Simulation summary

compound  system  theory  remark  harmonic free energy of adsorption at 10 Pa (200 °C) [eV]  harmonic free energy of adsorption at 10 Pa (300 °C) [eV]  harmonic free energy of adsorption at 10 Pa (400 °C) [eV]
BF3* on Ru(0001)  -  optB88-vdW//rev-vdW-DF2  the same calculation in rev-vdW-DF2 missed its lab check on binding energies  0.76  0.96  1.16
CO2 on a ScSi(010) surface terminated by both Sc and Si atoms (indexed with c < a < b)  -  RPBE//rev-vdW-DF2  the same calculation in rev-vdW-DF2 missed its lab check on binding energies; the program warned about an electronic state  -0.22  0.04  0.28
CH3OH adsorbed on Ir(211)  -  r2SCAN+rVV10//rev-vdW-DF2  the same calculation in rev-vdW-DF2 missed its lab check on binding energies  0.08  0.31  0.54
CH3CH(CH3)NCHCHNC(CH2)CH3 adsorbed on Al/Ni-terminated NiAl(110)  -  rev-vdW-DF2  this method missed its lab check on binding energies  -0.90  -0.56  -0.22
CpH adsorbed on Si-terminated ZrSi2(021) (axes c < a < b)  -  optB88-vdW//rev-vdW-DF2  the same calculation in rev-vdW-DF2 missed its lab check on binding energies  -0.07  0.21  0.49
SiCl3OH on Si-terminated Mo5Si3(110)  -  rev-vdW-DF2  this method missed its lab check on binding energies  0.78  1.03  1.29
cyclo[C(CH2CH3)(SiI3)CHCHCHCH] on Ni-terminated δ-Ni2Si(100) (axes b < a < c)  -  r2SCAN+rVV10//rev-vdW-DF2  the same calculation in rev-vdW-DF2 missed its lab check on binding energies  -0.73  -0.40  -0.07
RuF3 adsorbed on Al-terminated RuAl(100)  -  optB88-vdW//rev-vdW-DF2  the same calculation in rev-vdW-DF2 missed its lab check on binding energies; some starts fell apart, so it may be short-lived  -5.15  -4.84  -4.54
TiCpCl3 adsorbed on Al-terminated γ-TiAl(110)  -  r2SCAN+rVV10//rev-vdW-DF2  the same calculation in rev-vdW-DF2 missed its lab check on binding energies; the energy of spin polarization is rev-vdW-DF2's; the slab's lower magnetic state isn't used  0.38  0.64  0.89
HCHO/CoSi(100) with mixed Co/Si termination  -  optB88-vdW//rev-vdW-DF2  the same calculation in rev-vdW-DF2 missed its lab check on binding energies  -0.17  0.09  0.34
CH4 adsorbed on Hf/N-terminated HfN(100)  -  rev-vdW-DF2  this method missed its lab check on binding energies; the program warned about an electronic state  0.71  0.89  1.07
Al(CH3)F2 adsorbed on Al-terminated Al3Ta(110)  -  rev-vdW-DF2  this method missed its lab check on binding energies  -0.77  -0.50  -0.24
Ni(iPr-dad)2 adsorbed on Ni/Si-terminated NiSi(111)  iPr-dad: 1,4-diisopropyl-1,4-diazabutadiene  optB88-vdW//rev-vdW-DF2  the same calculation in rev-vdW-DF2 missed its lab check on binding energies  -0.40  -0.07  0.26
atomic F adsorbed on Si/Ti-terminated C54-TiSi2(131) (axes a < b < c)  -  optB88-vdW//rev-vdW-DF2  the same calculation in rev-vdW-DF2 missed its lab check on binding energies  -4.90  -4.69  -4.49
adsorbed SiClI3 on the silicon-terminated (210) surface of HfSi (indexed with b < c < a)  -  rev-vdW-DF2  this method missed its lab check on binding energies; an adsorbate has partly split; a pose with a barely broken bond is lower; some starts fell apart, so it may be short-lived  -1.77  -1.51  -1.25
CH2NH adspecies on the Al termination of CuAl2(001) (theta phase)  -  optB88-vdW//rev-vdW-DF2  the same calculation in rev-vdW-DF2 missed its lab check on binding energies  -1.23  -0.95  -0.68